Simulation summary

When a P substitutional on Ca in alpha-calcium difluoride is calculated with DD-RSH-CAM (remark: this charge state isn't settled), the off-center displacement of P (charge state +1) is 0.02 Å and the off-center displacement of P (charge state 0) is 0.21 Å.